[binary-encounter-Bethe (BEB) theory on G0W0 levels//ωB97X-D3(BJ)] gaseous SnMe2(NMe2), name: (dimethylamido)dimethyltin (remark: not checked against measurements): electron-impact ionization rate constant (Maxwellian EEDF, Te = 2 eV) = 1.1e-15 m³/s, electron-impact ionization rate constant (Maxwellian EEDF, Te = 3 eV) = 6.4e-15 m³/s, electron-impact ionization rate constant (Maxwellian EEDF, Te = 5 eV) = 3.4e-14 m³/s, electron-impact ionization rate constant (Maxwellian EEDF, Te = 10 eV) = 1.6e-13 m³/s
[binary-encounter-Bethe (BEB) theory on G0W0 levels//ωB97X-D3(BJ)] gaseous InCl(OH)2, name: chlorodihydroxoindium (remark: not checked against measurements): electron-impact ionization rate constant (Maxwellian EEDF, Te = 2 eV) = 1.6e-16 m³/s, electron-impact ionization rate constant (Maxwellian EEDF, Te = 3 eV) = 1.7e-15 m³/s, electron-impact ionization rate constant (Maxwellian EEDF, Te = 5 eV) = 1.2e-14 m³/s, electron-impact ionization rate constant (Maxwellian EEDF, Te = 10 eV) = 7e-14 m³/s
[binary-encounter-Bethe (BEB) theory on G0W0 levels//ωB97X-D3(BJ)] gaseous TaOCl2, name: dichlorooxotantalum (remark: not checked against measurements): electron-impact ionization rate constant (Maxwellian EEDF, Te = 2 eV) = 2.5e-16 m³/s, electron-impact ionization rate constant (Maxwellian EEDF, Te = 3 eV) = 2.3e-15 m³/s, electron-impact ionization rate constant (Maxwellian EEDF, Te = 5 eV) = 1.6e-14 m³/s, electron-impact ionization rate constant (Maxwellian EEDF, Te = 10 eV) = 8.6e-14 m³/s
[binary-encounter-Bethe (BEB) theory on G0W0 levels//ωB97X-D3(BJ)] gaseous SnMe3(NiPr2), name: (diisopropylamido)trimethyltin (remark: not checked against measurements): electron-impact ionization rate constant (Maxwellian EEDF, Te = 2 eV) = 1.1e-15 m³/s, electron-impact ionization rate constant (Maxwellian EEDF, Te = 3 eV) = 7.8e-15 m³/s, electron-impact ionization rate constant (Maxwellian EEDF, Te = 5 eV) = 4.9e-14 m³/s, electron-impact ionization rate constant (Maxwellian EEDF, Te = 10 eV) = 2.5e-13 m³/s
[binary-encounter-Bethe (BEB) theory on G0W0 levels//ωB97X-D3(BJ)] gaseous AlMe(NMe3), name: methyl(trimethylamine)aluminium (remark: not checked against measurements): electron-impact ionization rate constant (Maxwellian EEDF, Te = 2 eV) = 2.4e-15 m³/s, electron-impact ionization rate constant (Maxwellian EEDF, Te = 3 eV) = 1e-14 m³/s, electron-impact ionization rate constant (Maxwellian EEDF, Te = 5 eV) = 4.2e-14 m³/s, electron-impact ionization rate constant (Maxwellian EEDF, Te = 10 eV) = 1.7e-13 m³/s
[binary-encounter-Bethe (BEB) theory on G0W0 levels//ωB97X-D3(BJ)] gaseous WI3, name: tungsten triiodide (remark: not checked against measurements): electron-impact ionization rate constant (Maxwellian EEDF, Te = 2 eV) = 1.4e-15 m³/s, electron-impact ionization rate constant (Maxwellian EEDF, Te = 3 eV) = 9.5e-15 m³/s, electron-impact ionization rate constant (Maxwellian EEDF, Te = 5 eV) = 5e-14 m³/s, electron-impact ionization rate constant (Maxwellian EEDF, Te = 10 eV) = 2.1e-13 m³/s
[binary-encounter-Bethe (BEB) theory on G0W0 levels//ωB97X-D3(BJ)] gaseous CrF3, name: chromium trifluoride (remark: not checked against measurements): electron-impact ionization rate constant (Maxwellian EEDF, Te = 2 eV) = 3.1e-17 m³/s, electron-impact ionization rate constant (Maxwellian EEDF, Te = 3 eV) = 4.3e-16 m³/s, electron-impact ionization rate constant (Maxwellian EEDF, Te = 5 eV) = 4.3e-15 m³/s, electron-impact ionization rate constant (Maxwellian EEDF, Te = 10 eV) = 3.1e-14 m³/s
[binary-encounter-Bethe (BEB) theory on G0W0 levels//ωB97X-D3(BJ)] gaseous NiMe, name: methylnickel (remark: not checked against measurements): electron-impact ionization rate constant (Maxwellian EEDF, Te = 2 eV) = 3.9e-16 m³/s, electron-impact ionization rate constant (Maxwellian EEDF, Te = 3 eV) = 2.4e-15 m³/s, electron-impact ionization rate constant (Maxwellian EEDF, Te = 5 eV) = 1.3e-14 m³/s, electron-impact ionization rate constant (Maxwellian EEDF, Te = 10 eV) = 5.7e-14 m³/s